Simulation summary

monoclinic N1 Sr1 (space group C2/m) / DFT (r2SCAN) / atomic volume: 21.4 Å^3/atom
rhombohedral As2 F1 O10 Ta3 (space group R3) / r²SCAN+rVV10 / atomic volume: 14.5 Å^3/atom
K2LiFeCl6 (space group P21/c) / r²SCAN+U+rVV10 / atomic volume: 23.4 Å^3/atom
tetragonal Cr1 Li1 O4 Tc1 (space group P4122) / r²SCAN+U / atomic volume: 10.6 Å^3/atom